crystal; space group; theory; remark; net magnetization [Bohr magnetons per atom]
La2B8O15; #13; DFT-r2SCAN; -; 0.00
PbBi4Mg2Ti3O15; #161; DFT-HSE06; -; 0.00
NiCoO2; #11; DFT-r2SCAN; -; 0.00
CaMgAg4; #216; DFT-r2SCAN; -; 0.00
HgIn2Se2; #187; r2SCAN+rVV10; -; 0.00
fcc Ir; Fm-3m; DFT-r2SCAN; -; 0.00
Nd4Ti3O12; #148; DFT-r2SCAN; 4f moments left out; 0.00
CsCuAuNbTe4; #33; r2SCAN+rVV10; -; 0.00
Al4GeSiAs4; #160; DFT-HSE06; -; 0.00
Mg2GaAl3C4; #164; DFT-HSE06; -; 0.00
Ag3B5O9; #5; DFT-HSE06; -; 0.00
TiWSi4; #22; DFT-r2SCAN; -; 0.00
LiMoOBrF4; #1; rev-vdW-DF2; -; 0.00
Tl2Sb2O(PO4)2; #4; DFT-r2SCAN; -; 0.00
Ba10Mg2Al2OsTa2W3O30; #71; r2SCAN+U; -; 0.00
PbVO3; P21/m; r2SCAN+U; the magnetic order is undecided; 0.20
Sr3IrO6; #14; DFT-r2SCAN; -; 0.00
ordered Hg0.25Cd0.75S; #215; r2SCAN+rVV10; -; 0.00
C49 titanium disilicide; -; r2SCAN+rVV10; -; 0.00
Na3AgGeTe4; #218; r2SCAN+rVV10; -; 0.00
SrZrTeO6; #149; DFT-HSE06; -; 0.00
ThVO4Br; #63; r2SCAN+rVV10; -; 0.00
SrLaAlSiO6; #216; DFT-HSE06; -; 0.00
CaCoO2; R-3m; DFT-r2SCAN; -; 0.00